DFT results

In5B2Sb7 [I-4m2, no. 119] | HSE06 | DOS within ~0.4 eV of E_F: 0.069 states/eV per atom
Co3Ga [I4/mmm, no. 139] | HSEsol (remark: doubtful: the cell isn't fully relaxed) | DOS within ~0.4 eV of E_F: 0.394 states/eV per atom | spin polarization near the Fermi level: -40.90 % | largest local spin magnetic moment μ_spin: 2.274 Bohr magnetons
CrTiAs2 [P-3m1] | r2SCAN | DOS within ~0.4 eV of E_F: 0.548 states/eV per atom | maximum zone-centre phonon frequency ω_max of the modelled cell: 306.8 cm⁻¹ | largest local spin magnetic moment μ_spin: 3.026 Bohr magnetons
Ti2WAl9 [Fmmm] | rev-vdW-DF2 | DOS within ~0.4 eV of E_F: 0.297 states/eV per atom
Ti6Fe4ZnIn [I4/mmm, no. 139] | WC | DOS within ~0.4 eV of E_F: 0.744 states/eV per atom
Hf3Co6Al2In [Immm, no. 71] | mBEEF | DOS within ~0.4 eV of E_F: 0.462 states/eV per atom | spin polarization near the Fermi level: 35.53 % | largest local spin magnetic moment μ_spin: 0.822 Bohr magnetons
MnFe2Al3 [Cmmm, no. 65] | PBEsol+SOC | DOS within ~0.4 eV of E_F: 0.707 states/eV per atom | largest local spin magnetic moment μ_spin: 2.517 Bohr magnetons | max. abs. orbital moment on a single atom: 0.054 Bohr magnetons
Ni2InF8 [C2/m] | r2SCAN (remark: not the ground state) | DOS within ~0.4 eV of E_F: 0.289 states/eV per atom | spin polarization near the Fermi level: -89.90 % | largest local spin magnetic moment μ_spin: 2.012 Bohr magnetons
Pt4Pd4ZnAg [C2/m, no. 12] | PBEsol | DOS within ~0.4 eV of E_F: 1.188 states/eV per atom | shear modulus (VRH average): 59.86 GPa | polycrystalline Young's modulus (Hill): 164.6 GPa | maximum zone-centre phonon frequency ω_max of the modelled cell: 220.5 cm⁻¹ | enthalpy of mixing ΔH_mix from the Immm end members Pt2Pd2Zn and Pt2Pd2Ag: -0.158 meV per atom | Poisson's ratio (Hill): 0.374
SbAs5P6 [P31m, no. 157] | HSE06+D3(BJ) (remark: doubtful: it relaxed to a cell whose proportions differ from the given one's by over 8%) | DOS within ~0.4 eV of E_F: 0.131 states/eV per atom | enthalpy of mixing ΔH_mix from the P-3m1 end members AsP and SbP: 5.937 meV per atom
Zr6SnSi [Pm-3, no. 200] | HSE06 | DOS within ~0.4 eV of E_F: 1.029 states/eV per atom | shear modulus (VRH average): 43.88 GPa | polycrystalline Young's modulus (Hill): 115.8 GPa | maximum zone-centre phonon frequency ω_max of the modelled cell: 240.3 cm⁻¹ | enthalpy of mixing ΔH_mix from the Pm-3n end members Zr3Si and Zr3Sn: 17.16 meV per atom | Poisson's ratio (Hill): 0.320
Al4AsS3 [I4/mmm, no. 139] | optB86b-vdW | DOS within ~0.4 eV of E_F: 0.316 states/eV per atom
InBi [P4/nmm, no. 129] | LDA | DOS within ~0.4 eV of E_F: 0.350 states/eV per atom
VAu5 [P2/m], +1.5% biaxial strain in the (001) plane | HSE06 | DOS within ~0.4 eV of E_F: 0.275 states/eV per atom | largest local spin magnetic moment μ_spin: 2.679 Bohr magnetons | total energy per atom referenced to zero strain: 2.702 meV per atom | ⟨σ_∥⟩ (tension positive): 1.658 GPa
YCl [C2/m, no. 12] | HSE06+D3(BJ) | DOS within ~0.4 eV of E_F: 0.844 states/eV per atom
Hf2TiZr6Ag3 [Cmmm, no. 65], -1.5% isotropic strain within the (001) plane | PBEsol | DOS within ~0.4 eV of E_F: 0.857 states/eV per atom | total energy per atom referenced to zero strain: 3.255 meV per atom | ⟨σ_∥⟩ (tension positive): -1.839 GPa
Ta2C [P-31m] | r2SCAN | DOS within ~0.4 eV of E_F: 0.352 states/eV per atom | maximum zone-centre phonon frequency ω_max of the modelled cell: 681.6 cm⁻¹
BaPdSi2Ge [Fmm2, no. 42] | BLYP | DOS within ~0.4 eV of E_F: 0.376 states/eV per atom | enthalpy of mixing ΔH_mix from the I4mm end members BaPdSi3 and BaPdGe3: 6.922 meV per atom
Ru [Cmcm, no. 63] | optB86b-vdW | DOS within ~0.4 eV of E_F: 0.827 states/eV per atom
In6BiPt3 [Cm, no. 8] | PBEsol | DOS within ~0.4 eV of E_F: 0.352 states/eV per atom | maximum zone-centre phonon frequency ω_max of the modelled cell: 206.5 cm⁻¹
Co2RhNi3Cd6 [Immm, no. 71], in the Co2RhNi3Zn6 lattice | HSEsol | DOS within ~0.4 eV of E_F: 0.313 states/eV per atom
HfV2Al4 [I4/mmm, no. 139] | r2SCAN-L | DOS within ~0.4 eV of E_F: 0.566 states/eV per atom
Ag4SiGeS6 [Cm, no. 8] | PBEsol | DOS within ~0.4 eV of E_F: 0.114 states/eV per atom
Sc6BiSb2S3 [C2/m, no. 12] | r2SCAN | DOS within ~0.4 eV of E_F: 0.461 states/eV per atom | maximum zone-centre phonon frequency ω_max of the modelled cell: 297.8 cm⁻¹ | enthalpy of mixing ΔH_mix from the R-3m end members Sc2BiS and Sc2SbS: 1.302 meV per atom
Co2Al2PbSi [Imma] | r2SCAN+rVV10 | DOS within ~0.4 eV of E_F: 0.316 states/eV per atom | spin polarization near the Fermi level: 17.14 % | largest local spin magnetic moment μ_spin: 0.695 Bohr magnetons
Zr3V3Au2 [R32, no. 155] | LDA | DOS within ~0.4 eV of E_F: 1.057 states/eV per atom
ZrNiSi [Pnma] | r2SCAN | DOS within ~0.4 eV of E_F: 0.428 states/eV per atom | shear modulus (VRH average): 107.1 GPa | polycrystalline Young's modulus (Hill): 266.2 GPa | Poisson's ratio (Hill): 0.243 | longitudinal wave speed c_L in a polycrystal: 6.894 km s⁻¹ | polycrystalline shear wave velocity: 4.019 km s⁻¹
PdAg5 [P2/m] | rVV10 | DOS within ~0.4 eV of E_F: 0.273 states/eV per atom
Zr6Ga2FeN3 [C2/m, no. 12] | PBEsol+SOC | DOS within ~0.4 eV of E_F: 0.506 states/eV per atom | largest local spin magnetic moment μ_spin: 2.406 Bohr magnetons | max. abs. orbital moment on a single atom: 0.083 Bohr magnetons
Ti3Mo [Imma] | r2SCAN+D3(BJ)-ATM+SOC | DOS within ~0.4 eV of E_F: 1.259 states/eV per atom
Ti4TaV3C4 [R3m] | r2SCAN | DOS within ~0.4 eV of E_F: 0.748 states/eV per atom
Ir6Zn3ZrAl2 [Immm] | r2SCAN | DOS within ~0.4 eV of E_F: 0.218 states/eV per atom